NaF(100)/CdTe(110), lattice match 2 / r2SCAN+rVV10 with HSE06 band edges / valence band offset (NaF relative to CdTe): -4.25 eV / conduction band offset (NaF relative to CdTe): 3.30 eV
CoSi on top of Ga₂AsSb(110) / r2SCAN meta-GGA / interfacial energy: 1.58 J m⁻²
Imma Ca3GeO(110) on Fd-3m Ge(111), fit 3 / r2SCAN+rVV10 with HSE06 band edges / valence band offset (Ca₃GeO relative to Ge): -0.0176 eV / conduction band offset (Ca₃GeO relative to Ge): -0.0789 eV
SrMnO₃(111) covered by Mg₂PN₃(100) / r2SCAN+rVV10 / work of separation W_sep: 1.18 J m⁻² / minimum interfacial distance: 1.92 Å / interface dipole: -0.547 eV
TiGe₂ on top of Ga₂AsSb(110) / r2SCAN with HSE06 band edges (remark: this method failed a lab check: a barrier's change between two contacts on one III–V crystal; this method failed a lab check: a barrier's change between two nitrides or other such compounds on Si or Ge) / Schottky barrier to the conduction band: 0.0640 eV / Schottky barrier to the valence band: 0.348 eV
InN(112̄0)/LiAlSi(110) / r2SCAN+rVV10 with HSE06 band edges / valence band offset (InN relative to LiAlSi): -1.22 eV / conduction band offset (InN relative to LiAlSi): -1.00 eV
CaPdF₆(011̄2)/AlInP₂(100) [zincblende (110)] / r2SCAN+rVV10 with HSE06 band edges / valence band offset (CaPdF₆ relative to AlInP₂): -3.66 eV / conduction band offset (CaPdF₆ relative to AlInP₂): -1.41 eV
monolayer CH stacked on monolayer GeSe / r2SCAN+rVV10 with HSE06 band edges (remark: this method failed a lab check: barrier for holes) / valence band offset (GeSe relative to CH): 0.477 eV
CaMg₂Bi₂(0001) covered by NbO(110) / r2SCAN+rVV10 / minimum interfacial distance: 2.01 Å / interface dipole: -0.641 eV
B2 CaCd / r2SCAN meta-GGA / volumetric mass density: 4.55 g/cm³ / E_compound − E_competing phases: -41 meV/atom / cohesion energy: 1.95 eV/atom / density of states at the Fermi level: 0.59 per eV per atom
SiC(110) (F4̄3m)/PbSe(110) / r2SCAN+rVV10 with HSE06 band edges / valence band offset (SiC relative to PbSe): -1.17 eV / conduction band offset (SiC relative to PbSe): 0.747 eV
NbV on amorphous Al2O3 / r2SCAN with HSE06 band edges (remark: a learned potential made the glass; doubtful) / Schottky barrier to the valence band: 4.65 eV
Pbca HfO2(010) on Ima2 Ca2Al2O5(010) / r2SCAN+rVV10 / work of separation W_sep: 2.80 J m⁻² / minimum interfacial distance: 1.76 Å / interface dipole: 0.994 eV
Fm-3m CaO(100) on Pnma SrH2(100) / r2SCAN+rVV10 / work of separation W_sep: 0.654 J m⁻² / minimum interfacial distance: 2.22 Å / interface dipole: -1.09 eV
Fm-3m TiN(100) on P4/nmm LaOCl(001) / r2SCAN+rVV10 / minimum interfacial distance: 2.72 Å / interface dipole: -0.161 eV
SnO₂(100)/SmSI(0001) / r2SCAN+rVV10 with HSE06 band edges (remark: 4f levels left out) / valence band offset (SnO₂ relative to SmSI): -2.35 eV / conduction band offset (SnO₂ relative to SmSI): -2.68 eV
tetragonal BaTiO₃(100)/Cu₂O(110) / r2SCAN+rVV10 with HSE06 band edges / valence band offset (BaTiO₃ relative to Cu₂O): -2.33 eV / conduction band offset (BaTiO₃ relative to Cu₂O): -0.993 eV
Mo(110) on Sr-ended SrHfO3(010) (orthorhombic perovskite structure) / r2SCAN+rVV10 (remark: this method failed a lab check: a work of adhesion's change between two substrates) / work of separation W_sep: 1.12 J m⁻² / work of adhesion (capped at twice the metal surface energy): 1.12 J m⁻² / contact angle θ: 132 deg
Zr₃Al₃C₅(0001) covered by HfTe₂(0001) / r2SCAN+rVV10 / work of separation W_sep: 1.22 J m⁻² / minimum interfacial distance: 2.77 Å / contact potential difference Φ(HfTe₂) − Φ(Zr₃Al₃C₅): 1.98 eV
P-3m1 BaMg2P2(10-11) on Pm-3m CsPbBr3(100) / r2SCAN+rVV10 with HSE06 band edges / valence band offset (BaMg₂P₂ relative to CsPbBr₃): 0.348 eV / conduction band offset (BaMg₂P₂ relative to CsPbBr₃): 1.08 eV
RbCaF₃(100) covered by Ti(101̄0) / r2SCAN+rVV10 / minimum interfacial distance: 1.98 Å / interface dipole: 3.65 eV
body-centered cubic W(110) covered by NbIr(100) / r2SCAN+rVV10 / work of separation W_sep: 5.55 J m⁻² / minimum interfacial distance: 2.55 Å / contact potential difference Φ(NbIr) − Φ(W): -0.338 eV
Li₃P(101̄0) covered by BaF₂(111) / r2SCAN+rVV10 / work of separation W_sep: 0.760 J m⁻² / minimum interfacial distance: 1.77 Å / interface dipole: -0.0726 eV
Cu₂ZnGeSe₄(001) covered by Ba₄As₂O(001) / r2SCAN+rVV10 / work of separation W_sep: 0.807 J m⁻² / minimum interfacial distance: 2.33 Å / interface dipole: -1.22 eV
monolayer MoTe₂ stacked on monolayer PdSe₂ / r2SCAN+rVV10 with HSE06 band edges / conduction band offset (MoTe₂ relative to PdSe₂): -0.0801 eV
Ti₂AlC(0001)/In₄Te₃(010) interface / r2SCAN+rVV10 with HSE06 band edges (remark: this method failed a lab check: a barrier's change between two metals on one substrate) / Schottky barrier to the conduction band: 0.566 eV / Schottky barrier to the valence band: -0.0998 eV
NaMgF₃(001)/BiFeO₃(112̄0) / r2SCAN+rVV10 with HSE06 band edges / valence band offset (NaMgF₃ relative to BiFeO₃): -3.78 eV / conduction band offset (NaMgF₃ relative to BiFeO₃): 2.44 eV
MoSe₂(0001)/InP(111)B, lattice match 2 / r2SCAN+rVV10 with HSE06 band edges / valence band offset (MoSe₂ relative to InP): -0.489 eV / conduction band offset (MoSe₂ relative to InP): -0.469 eV
Re(101̄0)/B₆O(101̄1) interface / r2SCAN+rVV10 with HSE06 band edges (remark: this method failed a lab check: a barrier's change between two metals on one substrate) / Schottky barrier to the conduction band: 0.833 eV / Schottky barrier to the valence band: 1.97 eV
Cd0.125Zn0.875O/ZnO on GaN(0001) / HSE06 + SOC (remark: this method failed a lab check: barrier for holes) / valence band offset (Cd₀.₁₂₅Zn₀.₈₇₅O relative to ZnO): 0.0503 eV
WSe₂(0001) covered by BaAu₂O₄(110) / r2SCAN+rVV10 / work of separation W_sep: 0.168 J m⁻² / minimum interfacial distance: 2.67 Å / interface dipole: 1.54 eV
monolayer PdSe₂ stacked on monolayer SnS / HSE06 with r2SCAN's spin-orbit shift / calculated E_g(SnS): 2.13 eV / calculated E_g(PdSe₂): 2.25 eV